Simulation summary

| Formula | Space group | Case | Functional | Remark | Result |
|---|---|---|---|---|---|
| CaMg14Zr | #187 | neutral V_Mg (next to 1 Ca, 10 Mg and 1 Zr), 32-atom simulation cell | HSE12s | doubtful | N(E) within ~0.4 eV of EF 0.460 states/eV per atom |
| Mn2Pt9Sn | #123 | neutral V_Pt (site 2 of 4), 24-atom simulation cell | DFT-r2SCAN | - | mean outward NN displacement Δr around the defect -0.033 Å; largest atomic shift in the host crystal 0.088 Å |
| La3Pt3Ge | #2 | Sb_Ge, substitution level 1/4 | optB88-vdW | - | N(E) within ~0.4 eV of EF 0.729 states/eV per atom |
| MnVP2O8F2 | #2 | neutral Vac_F, 28-atom simulation cell | r2SCAN+rVV10 | - | net spin magnetic moment per cell 9 μB; largest local magnetic moment (spin contribution) 3.401 μB |
| (10-10) LiYCu2P2 surface | #164 | 10.2 Å thick film | DFT-r2SCAN | - | average nearest-neighbor distance 2.377 Å; film thickness (nucleus to nucleus) 9.082 Å; closest atom–atom distance 2.190 Å |
| MgZr2N3 | #62 | Zn_Mg, substitution level 1/8 | DFT-PBEsol | - | N(E) within ~0.4 eV of EF 0.168 states/eV per atom |
| In6SnP4As2Sb | #5 | close dopant pair | DFT-HSE06 | - | calculated maximum bandgap in the neighbourhood of the Fermi energy 0.219 eV; calculated occupied-unoccupied gap 0.000 eV |
| (11-20) KLiTlSb surface | #160 | 7.1 Å thick film | PET-OMAD-S (machine-learned potential) | - | surface energy γ 0.4 J/m^2 |